First-principles data

Ag₂S₃ (R-3m, rhombohedral), 7.5 GPa by HSE06+D3(BJ) -> near-Fermi-level density of states (DOS, window half-width ≈ 0.2 eV) 0.260 states/eV per atom
BiSb₃S₃Te₃ (Imm2, orthorhombic) by PBEsol -> near-Fermi-level density of states (DOS, window half-width ≈ 0.2 eV) 0.538 states/eV per atom
La3Pt2Ge2 (Immm), on the lattice of La3Ni2Ge2 by r2SCAN -> near-Fermi-level density of states (DOS, window half-width ≈ 0.2 eV) 0.563 states/eV per atom
PtTiMoS₆ (P3m1, trigonal), using the PtSnMoS₆ cell parameters by rev-vdW-DF2 -> near-Fermi-level density of states (DOS, window half-width ≈ 0.2 eV) 0.271 states/eV per atom